{"compound": "CaO4Sr", "space_group": "C2/m, No. 12", "method": "DD-RSH-CAM with spin-orbit coupling", "computed E_g^dir − E_g (DD-RSH-CAM) [eV]": 0.00}